V2SiO4 in Imma, (120) surface by r²SCAN => E_surf 1.41 J m⁻²
ErFe4Si2 (1 3 0) surface in Pnnm, No. 58 by r²SCAN => electron work function 4.14 eV